ThP2S6 (P42/m, #84)
functional: Boltzmann equation in r²SCAN+rVV10
mean lattice thermal conductivity at 300 K by the Boltzmann equation in r2SCAN: 1.86 W/(m K)

Tl2Ge2Se5 (C2/c), temperature: 300
functional: Boltzmann equation in r²SCAN+rVV10
mean lattice thermal conductivity at 300 K by the Boltzmann equation in r2SCAN: 0.29 W/(m K)
lattice thermal conductivity in its worst direction at 300 K by the Boltzmann equation in r2SCAN: 0.26 W/(m K)
ratio of the best direction's lattice thermal conductivity to the worst's at 300 K by the Boltzmann equation in r2SCAN: 1.25
mean width of the phonons, as a share of their frequency, in r2SCAN with dispersion forces at 300 K: 3.9 %
share of the lattice thermal conductivity that is tunnelling between modes in r2SCAN with dispersion forces at 300 K: 37 %

Ca3Co(CN)3 (P63/m), temperature: 300
functional: Boltzmann equation in r²SCAN
mean lattice thermal conductivity at 300 K by the Boltzmann equation in r2SCAN: 2.03 W/(m K)

Cu6TaVSe8 (copper tantalum vanadium selenide) (P-4m2, #115)
functional: Boltzmann equation in r²SCAN
mean lattice thermal conductivity at 300 K by the Boltzmann equation in r2SCAN: 5.33 W/(m K)

NbS2F2 (P-1, #2), temperature: 300
functional: Boltzmann equation in r²SCAN+rVV10
mean lattice thermal conductivity at 300 K by the Boltzmann equation in r2SCAN: 13.63 W/(m K)
lattice thermal conductivity in its worst direction at 300 K by the Boltzmann equation in r2SCAN: 2.17 W/(m K)
ratio of the lattice thermal conductivity in r2SCAN with dispersion forces at 300 K in the best direction to that in the worst: 10.9
mean width of the phonons, as a share of their frequency, in r2SCAN with dispersion forces at 300 K: 1.1 %
share of the lattice thermal conductivity that is tunnelling between modes at 300 K by the Boltzmann equation in r2SCAN: 1 %

Cs2SrHgSb2 (cesium strontium mercury antimonide) (Pmc21, #26), temperature: 300
functional: Boltzmann equation in r²SCAN+rVV10
mean lattice thermal conductivity at 300 K by the Boltzmann equation in r2SCAN: 0.49 W/(m K)
lattice thermal conductivity in its worst direction at 300 K by the Boltzmann equation in r2SCAN: 0.33 W/(m K)
ratio of the best direction's lattice thermal conductivity to the worst's at 300 K by the Boltzmann equation in r2SCAN: 1.99

Li8CeO6 (lithium cerium oxide) (R-3, #148)
functional: Boltzmann equation in r²SCAN
mean lattice thermal conductivity at 300 K by the Boltzmann equation in r2SCAN: 3.17 W/(m K)

Li2B2S5 (Cmcm, #63)
functional: Boltzmann equation in r²SCAN
mean lattice thermal conductivity at 300 K by the Boltzmann equation in r2SCAN: 2.27 W/(m K)

beta-boric oxide
functional: Boltzmann equation in r²SCAN
mean lattice thermal conductivity at 300 K by the Boltzmann equation in r2SCAN: 110.97 W/(m K)
lab value: B2O3 (amorphous): thermal conductivity 0.58 W/(m K) (300 K)

SrLu2S4 (strontium lutetium sulfide) (Pnma, #62), temperature: 300
functional: Boltzmann equation in r²SCAN
mean lattice thermal conductivity at 300 K by the Boltzmann equation in r2SCAN: 2.88 W/(m K)
lattice thermal conductivity in r2SCAN at 300 K in the worst direction: 1.90 W/(m K)
ratio of the lattice thermal conductivity in r2SCAN at 300 K in the best direction to that in the worst: 2.4
mean width of the phonons, as a share of their frequency, in r2SCAN at 300 K: 1.8 %
share of the lattice thermal conductivity that is tunnelling between modes at 300 K by the Boltzmann equation in r2SCAN: 6 %

RaPtF6 (R-3), temperature: 300
functional: Boltzmann equation in r²SCAN
mean lattice thermal conductivity at 300 K by the Boltzmann equation in r2SCAN: 2.59 W/(m K)

Ag2BeSiO4 (C222, #21), temperature: 300
functional: Boltzmann equation in r²SCAN
mean lattice thermal conductivity at 300 K by the Boltzmann equation in r2SCAN: 28.67 W/(m K)
lattice thermal conductivity in r2SCAN at 300 K in the worst direction: 15.45 W/(m K)
ratio of the lattice thermal conductivity in r2SCAN at 300 K in the best direction to that in the worst: 2.3
mean width of the phonons, as a share of their frequency, in r2SCAN at 300 K: 1.0 %
share of the lattice thermal conductivity that is tunnelling between modes at 300 K by the Boltzmann equation in r2SCAN: 2 %

Be2PdS3 (beryllium palladium sulfide) (P42/mmc, #131), temperature: 300
functional: Boltzmann equation in r²SCAN
mean lattice thermal conductivity at 300 K by the Boltzmann equation in r2SCAN: 48.19 W/(m K)

Ce2N2Te (I4/mmm), temperature: 300
functional: Boltzmann equation in r²SCAN
mean lattice thermal conductivity at 300 K by the Boltzmann equation in r2SCAN: 8.29 W/(m K)

CsTe2O6 (R-3m, #166)
functional: Boltzmann equation in r²SCAN
mean lattice thermal conductivity at 300 K by the Boltzmann equation in r2SCAN: 2.55 W/(m K)

HfSe2S (P21/m, #11), temperature: 300
functional: Boltzmann equation in r²SCAN+D4
mean lattice thermal conductivity at 300 K by the Boltzmann equation in r2SCAN: 1.91 W/(m K)

CsZrO(BO3) (P-62m, #189), temperature: 300
functional: Boltzmann equation in r²SCAN
mean lattice thermal conductivity at 300 K by the Boltzmann equation in r2SCAN: 4.13 W/(m K)
lattice thermal conductivity in r2SCAN at 300 K in the worst direction: 2.84 W/(m K)
ratio of the lattice thermal conductivity in r2SCAN at 300 K in the best direction to that in the worst: 2.4
mean width of the phonons, as a share of their frequency, in r2SCAN at 300 K: 2.1 %
share of the lattice thermal conductivity that is tunnelling between modes at 300 K by the Boltzmann equation in r2SCAN: 11 %

PtI3 (C2/c)
functional: Boltzmann equation in r²SCAN+rVV10
mean lattice thermal conductivity at 300 K by the Boltzmann equation in r2SCAN: 0.72 W/(m K)

Sr3Be2P2F4 (I4/mmm, #139), temperature: 300
functional: Boltzmann equation in r²SCAN
mean lattice thermal conductivity at 300 K by the Boltzmann equation in r2SCAN: 7.26 W/(m K)

La4PoO4Se (P4/mmm, #123), temperature: 300
functional: Boltzmann equation in r²SCAN+rVV10
mean lattice thermal conductivity at 300 K by the Boltzmann equation in r2SCAN: 6.20 W/(m K)

La8O8Te3Se (P4/mmm, #123)
functional: Boltzmann equation in r²SCAN
mean lattice thermal conductivity at 300 K by the Boltzmann equation in r2SCAN: 5.89 W/(m K)

CdCN2 (cadmium carbodiimide) (R-3m, #166)
functional: Boltzmann equation in r²SCAN
mean lattice thermal conductivity at 300 K by the Boltzmann equation in r2SCAN: 6.43 W/(m K)

RbAl2TaO6 (rubidium aluminum tantalum oxide) (R-3, #148), temperature: 300
functional: Boltzmann equation in r²SCAN
mean lattice thermal conductivity at 300 K by the Boltzmann equation in r2SCAN: 3.90 W/(m K)

SmTaO4 (samarium orthotantalate) (P2/c, #13), temperature: 300
functional: Boltzmann equation in r²SCAN
mean lattice thermal conductivity at 300 K by the Boltzmann equation in r2SCAN: 7.58 W/(m K)
lattice thermal conductivity in r2SCAN at 300 K in the worst direction: 5.57 W/(m K)
ratio of the lattice thermal conductivity in r2SCAN at 300 K in the best direction to that in the worst: 1.7
mean width of the phonons, as a share of their frequency, in r2SCAN at 300 K: 1.8 %
share of the lattice thermal conductivity that is tunnelling between modes at 300 K by the Boltzmann equation in r2SCAN: 4 %

K2Hg3Se4 (potassium mercury selenide) (Pbcn, #60), temperature: 300
functional: Boltzmann equation in r²SCAN+rVV10
mean lattice thermal conductivity at 300 K by the Boltzmann equation in r2SCAN: 0.37 W/(m K)
lattice thermal conductivity in its worst direction at 300 K by the Boltzmann equation in r2SCAN: 0.27 W/(m K)
ratio of the best direction's lattice thermal conductivity to the worst's at 300 K by the Boltzmann equation in r2SCAN: 1.75
mean width of the phonons, as a share of their frequency, in r2SCAN with dispersion forces at 300 K: 7.3 %
share of the lattice thermal conductivity that is tunnelling between modes in r2SCAN with dispersion forces at 300 K: 45 %

NbOI2 (niobium oxydiiodide) (C2, #5), temperature: 300
functional: Boltzmann equation in r²SCAN+D4
mean lattice thermal conductivity at 300 K by the Boltzmann equation in r2SCAN: 10.04 W/(m K)

SrPbGeSe4 (Ama2, #40), temperature: 300
functional: Boltzmann equation in r²SCAN
mean lattice thermal conductivity at 300 K by the Boltzmann equation in r2SCAN: 0.35 W/(m K)

Rb2Al2O(BO3)2 (P-31c, #163), temperature: 300
functional: Boltzmann equation in r²SCAN
mean lattice thermal conductivity at 300 K by the Boltzmann equation in r2SCAN: 1.26 W/(m K)
lattice thermal conductivity in its worst direction at 300 K by the Boltzmann equation in r2SCAN: 0.73 W/(m K)
ratio of the best direction's lattice thermal conductivity to the worst's at 300 K by the Boltzmann equation in r2SCAN: 2.10
mean width of the phonons, as a share of their frequency, in r2SCAN at 300 K: 5.3 %
share of the lattice thermal conductivity that is tunnelling between modes in r2SCAN at 300 K: 27 %

Sr2UO5 (P21/c), temperature: 300
functional: Boltzmann equation in r²SCAN
mean lattice thermal conductivity at 300 K by the Boltzmann equation in r2SCAN: 1.86 W/(m K)
lattice thermal conductivity in r2SCAN at 300 K in the worst direction: 1.68 W/(m K)
ratio of the lattice thermal conductivity in r2SCAN at 300 K in the best direction to that in the worst: 1.2
mean width of the phonons, as a share of their frequency, in r2SCAN at 300 K: 3.8 %
share of the lattice thermal conductivity that is tunnelling between modes at 300 K by the Boltzmann equation in r2SCAN: 23 %

RaBe2N2 (radium beryllium nitride) (I4/mcm, #140), temperature: 300
functional: Boltzmann equation in r²SCAN
mean lattice thermal conductivity at 300 K by the Boltzmann equation in r2SCAN: 10.44 W/(m K)

LaGeBO5 (LBGO) (P31, #144), temperature: 300, grain: 20
functional: Boltzmann equation in r²SCAN
mean lattice thermal conductivity at 300 K by the Boltzmann equation in r2SCAN: 3.25 W/(m K)
lattice thermal conductivity in its worst direction at 300 K by the Boltzmann equation in r2SCAN: 2.53 W/(m K)
ratio of the best direction's lattice thermal conductivity to the worst's at 300 K by the Boltzmann equation in r2SCAN: 1.86
mean width of the phonons, as a share of their frequency, at 300 K by the Boltzmann equation in r2SCAN: 2.1 %
share of the lattice thermal conductivity that is tunnelling between modes at 300 K by the Boltzmann equation in r2SCAN: 14 %
lattice thermal conductivity in r2SCAN at 300 K in grains of 20 nm: 1.8 W/(m K)

ZnGaSbTe (R3m, #160), temperature: 300, grain: 50
functional: Boltzmann equation in r²SCAN+rVV10
mean lattice thermal conductivity at 300 K by the Boltzmann equation in r2SCAN: 16.62 W/(m K)
lattice thermal conductivity in r2SCAN with dispersion forces at 300 K in grains of 50 nm: 5.5 W/(m K)